PtPd2Ta (No. 123), in the VPd2Pt lattice; HSE06; min. optical phonon freq. at Γ (imag. as negative) 116.8 cm-1